Calculated properties

Crystal	Space group	Functional	Density of states within about 0.2 eV of the Fermi level [states/eV per atom]
Ru3PtGa4	R-3m	vdW-DF2	0.310